DFT results

At the r2SCAN-D4//ωB97X-D3(BJ) level, gaseous OF (name: oxygen monofluoride) shows an adiabatic ionization potential of 12.52 eV.

At the PBEsol ΔSCF on r2SCAN+rVV10 geometries level, a surface Hf atom (bonded to 6 O, and to Cl of the adsorbate; 1.9 Å below the adsorbate-free surface's top heavy atom) beside intact adsorbed Cl2 on OH-terminated m-HfO₂(-111) (terminal OH: 2.3 nm⁻², bridging OH: 2.3 nm⁻²) (adsorbed at an areal density of 0.76/nm²) (remark: its lab check passed, but had no case like this; less sure for a transition metal in a compound) shows a Hf 4f7/2 core-level shift with respect to the substrate line of 0.18 eV.

At the r2SCAN ΔSCF on r2SCAN+rVV10 geometries level, a C atom (bonded to 2 H, C and Ru; one of 2 alike) of intact adsorbed tricarbonyl(2,3-dimethylbutadiene)ruthenium on Ru(0001)-(2×2) with 0.25 ML of O in hcp sites (adsorbed at an areal density of 0.99/nm²) (remark: its lab check passed, but had no case like this; at best metastable, as a reacted form is lower) shows a BE(C 1s) relative to the Fermi edge with single-line experimental calibration of 283.67 eV.

According to DFT (r2SCAN), MoSi2 (I4/mmm) (C11b structure, in compression along [110], other stresses relaxed) (remark: not checked against measurements; approximate; only a few wavevectors were tested) has a true stress at the onset of the first instability (soft phonon mode) of 84.7 GPa and an engineering compression strain at which the crystal first becomes unstable of 14.3 %.

According to PBE0-D3(BJ)//ωB97X-D3(BJ), the Ni(OH) + Cl⁻ channel of DEA to gaseous NiCl(OH) (remark: not checked against measurements) has a thermochemical threshold E_th(0 K) of 0.74 eV.

At the DFT-PBEsol level, tetragonal Hf₀.₅Zr₀.₅O₂:Si (P42/nmc, Si at 12.5% of cations) (cell and ions relaxed to zero stress, single Hf₁₄Zr₁₄Si₄O₆₄ SQS cell) (remark: the same calculation in r2SCAN+rVV10 missed its lab check; the tetragonal cell is distorted, and is tetragonal only on average) shows an energy relative to the antipolar Pbca phase of -121.5 meV per formula unit.

According to r2SCAN+rVV10, a C atom (bonded to 3 H and C; C-C 1.51 Å) of intact adsorbed AlMe2(OiPr) on bare a-InGaZnO₄ (adsorbed at an areal density of 0.86/nm²) (remark: one small patch, and a learned potential made the glass) has a C-H bond length (min) of 1.09 Å, a largest bonded C–H distance of 1.10 Å and a vertical offset Δz from the highest non-H atom of the pre-adsorption surface of 0.9 Å.

According to RPBE on rescaled r2SCAN geometries, a freestanding NW (wire axis ∥ [2-1-10], D = 0.47 nm) of Pd₂Si (P-62m) (8 atoms per unit cell, composition Pd₅Si₃) (remark: partly reconstructed from the ideal cut; functionals differ widely on its moments) has a density of states at the Fermi level of 0.649 states/(eV atom).

According to RPBE at r2SCAN's lattice, F on O's site next to Ge on Si's site in alpha-quartz SiO2 (P3221) (charge 0, C1 symmetry) has a length of the defect's F-Si bond of 1.590 Å.

At the r2SCAN on r2SCAN+rVV10 geometries level, a Mo atom (in ClMoO2; bonded to 2 O and Cl, and to 3 O of the surface) of the adsorbed product of the step MoO2Cl2 → MoO2Cl* + Cl* on bare r-TiO₂(110) (rutile phase) (adsorbed at an areal density of 0.87/nm²) (remark: the product may have lower forms) shows a ground-state q_Bader(Mo) of 2.67 e.

According to LAK + Boltzmann transport, fcc Ir(100) surface with one O adatom per surface cell (simulation cell covering 118 Å² of surface) (remark: the same calculation in r2SCAN missed its lab check) has a surface diffuseness 1 − p (0 = fully specular) of 0.442, a resistivity increase due to surface scattering times film thickness, per surface, for thick films of 3.32 μΩ cm nm, a diffuse scattering cross section per defect of 20.8 Å² and an increase in ρt over the clean surface, normalized to 1 defect per nm² of 1.56 μΩ cm nm.

At the ωB97M-V/SMD//B3LYP-D4 level, the aqueous cleavage of the Si-O bond of Si(OH)2-O in the ring Si(OH)2O(Si(OH)2O)3 (a cluster model of SiO2) by HF2⁻ (1 M etchant, 3 more waters treated explicitly, associative channel) (remark: this method missed its lab check) shows an overall free-energy barrier ΔG‡ (25 °C, largest climb from the reactants or any earlier minimum) of 46.1 kJ/mol, a base-10 logarithm of the per-bond Eyring rate in s⁻¹ at 25 °C and an etchant concentration of 1 mol L⁻¹ of 4.7 and a decimal logarithm of the second-order Eyring rate coefficient per bond in dm³ mol⁻¹ s⁻¹ at 25 °C and infinite dilution of 8.9.